Computed values

We ran PBEsol on Rb3TaNb2O9 (space group Cm) and found that its directionally averaged hole effective mass (harmonic mean) is 1.862 m₀.
We ran PBEsol on Ga6PAs5 (space group P3m1) (-1.2% biaxial strain in the (10-10) plane) and found that its directionally averaged hole effective mass (harmonic mean) is 0.128 m₀, its elastic strain energy is 3.458 meV per atom and its average in-plane stress (σ_xx + σ_yy)/2 (tensile > 0) is -1.962 GPa.
We ran PBEsol on CdSc2S4 thiospinel and found that its directionally averaged hole effective mass (harmonic mean) is 0.411 m₀.
We ran PBEsol on BaPbHfZrO6 (space group Pmmm) (remark: doubtful) and found that its directionally averaged hole effective mass (harmonic mean) is 0.555 m₀.
We ran PBE on ScBiAl2O6 (space group R3) (+1.6% uniaxial strain along [1-100]) (remark: doubtful) and found that its directionally averaged hole effective mass (harmonic mean) is 1.605 m₀.
When ScBiO3 (space group R3c) is calculated with mBJ (remark: doubtful), the directionally averaged hole effective mass (harmonic mean) is 3.958 m₀.
When Ca2ZrSnO6 (space group I4/m) is calculated with PBE (remark: doubtful), the directionally averaged hole effective mass (harmonic mean) is 1.535 m₀.
When HfZrGe2O8 (space group I-4) ((001) in-plane biaxial strain of +3%) is calculated with WC (remark: doubtful), the directionally averaged hole effective mass (harmonic mean) is 0.915 m₀.
We ran PBE on Zr3GeO8 (space group Immm) and found that its directionally averaged hole effective mass (harmonic mean) is 1.881 m₀, its G_Hill is 91.91 GPa and its aggregate Young's modulus Y (VRH) is 237.8 GPa.
We ran PBE+D3(BJ) on ZnPb3O4 (space group P4mm) (+1% uniaxial strain parallel to [100]) and found that its directionally averaged hole effective mass (harmonic mean) is 1.961 m₀, its elastic strain energy is 0.059 meV per atom and its uniaxial normal stress (compression negative) is 0.083 GPa.
We ran LDA on cubic In2Ge2O7 ((001) in-plane biaxial strain of +2%) (remark: doubtful) and found that its directionally averaged hole effective mass (harmonic mean) is 1.126 m₀.
When ScGaN2 (space group R-3m) is calculated with LDA, the directionally averaged hole effective mass (harmonic mean) is 0.656 m₀.
We ran rev-vdW-DF2 on GeBi2Te4 (space group R-3m) ((0001) in-plane biaxial strain of +2%) and found that its directionally averaged hole effective mass (harmonic mean) is 0.087 m₀.
We ran PBEsol on KLaZr2O6 (space group I-42m) ((100) in-plane biaxial strain of +4.5%) and found that its directionally averaged hole effective mass (harmonic mean) is 1.361 m₀, its elastic strain energy is 44.74 meV per atom and its average in-plane stress (σ_xx + σ_yy)/2 (tensile > 0) is 10.93 GPa.
We ran PBEsol on HgZn5Te6 (space group Cm) ((100) in-plane biaxial strain of -1%) and found that its directionally averaged hole effective mass (harmonic mean) is 0.159 m₀, its elastic strain energy is 1.935 meV per atom and its average in-plane stress (σ_xx + σ_yy)/2 (tensile > 0) is -1.014 GPa.
We ran PBEsol on InGaS3 (space group C2/m) ((001) in-plane biaxial strain of +1%) (remark: doubtful) and found that its directionally averaged hole effective mass (harmonic mean) is 0.980 m₀.